DFT results

r2SCAN+rVV10 predicts that the reaction HfCp(NMe2)3 → C11H22HfN3* + H* (by C-H scission; HfCp(NMe2)3 = (cyclopentadienyl)tris(dimethylamido)hafnium) at a full inhibitor layer of butanal (bound by butanal → C4H7O* + ½ H2; 4.0 per nm²), less one molecule per cell, on bare W(110) surface (lateral cell area: 1.48 nm²) has a C–H distance between the reacting atoms in the transition state of 1.21 angstrom, a H–W distance between the reacting atoms in the transition state of 1.95 angstrom and a C–W distance between the reacting atoms in the transition state of 2.33 angstrom. r2SCAN+rVV10 predicts that the reaction Hf(NMe2)4 → C8H23HfN4* + H* (by C-H scission; Hf(NMe2)4 = tetrakis(dimethylamido)hafnium) at a full inhibitor layer of pyridine (bound by pyridine → pyridine*; 2.5 per nm²), less one molecule per cell, on bare Ru(0001) (1.57 nm² cell) (remark: other bonds change too; the inhibitors move aside, over an unknown barrier) has a C–H distance between the reacting atoms in the transition state of 1.51 angstrom, a H–Ru distance between the reacting atoms in the transition state of 1.66 angstrom and a C–Ru distance between the reacting atoms in the transition state of 2.24 angstrom.